Simulation summary

Task: estimate the LDA on r2SCAN+rVV10 geometries result for a short-circuited capacitor of monoclinic P21/c Hf0.5Zr0.5O2 (001) between N-terminated TiN(111) electrodes (8 cation planes thick, ordered alloy, clamped to the polar phase's lattice, twofold axis a along the polar phase's long axis, rock-salt TiN strained to fit the film, abrupt single-domain model) (remark: not checked against measurements; an electrode reconstructed).
Answer: strength of the electric field in the film perpendicular to its plane 0.6 MV/cm

Q: What does PBEsol in Quantum ESPRESSO on r2SCAN+rVV10 geometries give for a short-circuited Pt(001)/BaTiO3(001)/Pt(001) capacitor with a tetragonal P4mm film (17 cation monolayers, BaO terminal planes, fcc Pt metal strained in-plane to the ferroelectric, atomically sharp single-domain model) (remark: not checked against measurements)?
A: The out-of-plane electric field Ez inside the film (negative if antiparallel to P) is 1.3 MV/cm.

Q: What does r2SCAN+rVV10 give for (001)-oriented polar orthorhombic Hf0.5Zr0.5O2 (space group Pca2_1) between short-circuited (110)-oriented tungsten electrodes (8-cation-plane ordered-alloy film, bcc W electrodes strained to the film's in-plane lattice, abrupt monodomain model, P referenced to cubic fluorite, top electrode's interfacial plane replaced by Nb, polarization directed toward the top interface) (remark: not checked against measurements)?
A: The out-of-plane electric field Ez inside the film (negative if antiparallel to P) is -1.5 MV/cm.

Task: estimate the LDA on r2SCAN+rVV10 geometries result for a shorted capacitor of polar (Pca21) HfO2 (001) between Ti-ended TiN(111) electrodes (8 cation planes thick, rock-salt TiN strained to fit the film, abrupt single-domain model, polarization counted from cubic fluorite) (remark: not checked against measurements).
Answer: out-of-plane electric field Ez inside the film (negative if antiparallel to P) 0.8 MV/cm

Q: What does TASK on r2SCAN+rVV10 geometries give for a shorted capacitor of polar (Pca21) Hf0.5Zr0.5O2 (001) between Ta-ended TaN(111) electrodes (8 cation planes thick, ordered alloy, rock-salt TaN strained to fit the film, abrupt single-domain model, polarization counted from cubic fluorite, with 1/2 N added for each outermost cation at its top interface, polarized toward the top interface) (remark: not checked against measurements; an electrode reconstructed; the film became distorted at an interface)?
A: The out-of-plane electric field Ez inside the film (negative if antiparallel to P) is -0.1 MV/cm.

Q: What does PBEsol on r2SCAN+rVV10 geometries give for a shorted capacitor of tetragonal (P4mm) PbTiO3 (001) on SrO-ended SrRuO3(001) and under Ir(001) (17 cation planes, TiO2-terminated, cubic perovskite SrRuO3 and fcc Ir electrodes strained to the film, abrupt single-domain model, P down, away from the top interface) (remark: not checked against measurements; carriers spilled into the film in r2SCAN+rVV10, so barriers and fields reflect a pinned band edge, not the interface)?
A: The out-of-plane electric field Ez inside the film (negative if antiparallel to P) is -2.2 MV/cm.

Q: What does r2SCAN+rVV10 give for a shorted capacitor of polar (Pca21) Hf0.5Zr0.5O2 (111) between Ir(111) electrodes (6 cation planes thick, ordered alloy, fcc Ir strained to fit the film, abrupt single-domain model, polarization counted from cubic fluorite, with 1/2 O removed and 1/2 F added for each outermost cation at its top interface, polarized toward the top interface) (remark: not checked against measurements)?
A: The out-of-plane electric field Ez inside the film (negative if antiparallel to P) is -0.1 MV/cm.

Task: estimate the LDA on r2SCAN+rVV10 geometries result for a parallel-plate capacitor of wurtzite-type Al0.67Sc0.33N(0001) with both Mo(110) plates grounded (8 cation planes thick, ordered alloy with zigzag chains of the rarer cation, bcc Mo strained to fit the film, single domain, with Si in place of all the outermost cations at its top interface, polarized toward the top interface) (remark: not checked against measurements).
Answer: out-of-plane electric field Ez inside the film (negative if antiparallel to P) 5.1 MV/cm